DFT results

CsRbLi2Zn2O4 in C222, no. 21 | HSE06 (remark: doubtful: it includes the strain energy of another functional's geometry) | ΔE_mix vs. I-4m2 RbLiZnO2 and I-4m2 CsLiZnO2: 1.180 meV atom⁻¹